formula & space group & case & functional & remark & conduction-band effective mass [m₀] \\
\hline
C$_{32}$H$_{34}$N$_{2}$O$_{2}$S$_{2}$ & P-1 & under an applied pressure of 1.5 GPa & HSE06+D3(BJ) & doubtful: the cell isn't fully relaxed & 2.07 \\